BaSr2As6 (Cmmm)
functional: r2SCAN+rVV10
maximum ρλ over the transport axes: 40.7 ×10⁻¹⁶ Ω m²

Sc2Ni3Si (R-3m)
functional: r²SCAN
maximum ρλ over the transport axes: 16.2 ×10⁻¹⁶ Ω m²

Zr3TlIn2 (P4/mmm)
functional: r²SCAN
maximum ρλ over the transport axes: 25.2 ×10⁻¹⁶ Ω m²

LiAgRuBr6 (P-31c)
functional: r2SCAN+rVV10
maximum ρλ over the transport axes: 268 ×10⁻¹⁶ Ω m²

SrMgPd2Ga2 (P-3m1)
functional: r²SCAN
maximum ρλ over the transport axes: 29.5 ×10⁻¹⁶ Ω m²

YAu4Zn2Al (R-3m)
functional: r²SCAN
maximum ρλ over the transport axes: 16.1 ×10⁻¹⁶ Ω m²

AgAu2Bi (P4/mmm)
functional: r²SCAN
maximum ρλ over the transport axes: 12.1 ×10⁻¹⁶ Ω m²

NbWMo2B4 (Amm2)
functional: r²SCAN
maximum ρλ over the transport axes: 10.9 ×10⁻¹⁶ Ω m²

Ca2Ag3InAl4 (P-4m2)
functional: r²SCAN
maximum ρλ over the transport axes: 17.0 ×10⁻¹⁶ Ω m²

BaSnGe (P63/mmc)
functional: r²SCAN
maximum ρλ over the transport axes: 207 ×10⁻¹⁶ Ω m²

Au3AlSn2 (Pm)
functional: r²SCAN
maximum ρλ over the transport axes: 13.7 ×10⁻¹⁶ Ω m²

Ca2Ni2Zn (Immm)
functional: r²SCAN
maximum ρλ over the transport axes: 17.6 ×10⁻¹⁶ Ω m²

Sc5Hf5Sn6 (Amm2)
functional: r²SCAN
maximum ρλ over the transport axes: 53.1 ×10⁻¹⁶ Ω m²

Y5Rh2Sb (I4/mcm)
functional: r²SCAN
maximum ρλ over the transport axes: 26.0 ×10⁻¹⁶ Ω m²

ScTiAu4Al2 (P4/mmm)
functional: r²SCAN
maximum ρλ over the transport axes: 17.2 ×10⁻¹⁶ Ω m²

La2MnPt3Ge4 (P-4m2)
functional: r²SCAN
maximum ρλ over the transport axes: 177 ×10⁻¹⁶ Ω m²

Ca2Cu5Zn12 (R-3m)
functional: r²SCAN
maximum ρλ over the transport axes: 16.5 ×10⁻¹⁶ Ω m²

SrPtGaAl2 (I4mm)
functional: r²SCAN
maximum ρλ over the transport axes: 15.6 ×10⁻¹⁶ Ω m²

Rh3PtSn4 (Pm)
functional: r²SCAN
maximum ρλ over the transport axes: 33.6 ×10⁻¹⁶ Ω m²

Rh2SbAs (Pmn21)
functional: r²SCAN
maximum ρλ over the transport axes: 36.9 ×10⁻¹⁶ Ω m²

TiNb3In2C2 (P3m1)
functional: r²SCAN
maximum ρλ over the transport axes: 62.0 ×10⁻¹⁶ Ω m²

LaY3Co8 (R3m)
functional: r²SCAN
maximum ρλ over the transport axes: 32.1 ×10⁻¹⁶ Ω m²
spin polarization P of the electric current: 36 %

Ba5Ag2Zn (I4/mcm)
functional: r²SCAN
maximum ρλ over the transport axes: 54.5 ×10⁻¹⁶ Ω m²
spin polarization P of the electric current: -11 %

La2Sc2Si2O (I4/mmm)
functional: r²SCAN
maximum ρλ over the transport axes: 53.1 ×10⁻¹⁶ Ω m²
spin polarization P of the electric current: 34 %

BaAuGa2Ge (I-4m2)
functional: r²SCAN
maximum ρλ over the transport axes: 38.3 ×10⁻¹⁶ Ω m²

Sr3In2Sn4 (C2/m)
functional: r²SCAN
maximum ρλ over the transport axes: 292 ×10⁻¹⁶ Ω m²

BaPdAgGe2 (I-4m2)
functional: r²SCAN
maximum ρλ over the transport axes: 16.4 ×10⁻¹⁶ Ω m²

V2Ir3Pt3 (Pm)
functional: r²SCAN
maximum ρλ over the transport axes: 14.4 ×10⁻¹⁶ Ω m²
spin polarization P of the electric current: 9 %

V2Cu3Sb4 (P63/mmc)
functional: r²SCAN
maximum ρλ over the transport axes: 42.3 ×10⁻¹⁶ Ω m²

Y6RhZn (I4/mmm)
functional: r²SCAN
maximum ρλ over the transport axes: 32.6 ×10⁻¹⁶ Ω m²

Zr2Zn3Sn (Fmmm)
functional: r²SCAN
maximum ρλ over the transport axes: 43.0 ×10⁻¹⁶ Ω m²

La2Zn4AlSi3 (P-4m2)
functional: r²SCAN
maximum ρλ over the transport axes: 29.5 ×10⁻¹⁶ Ω m²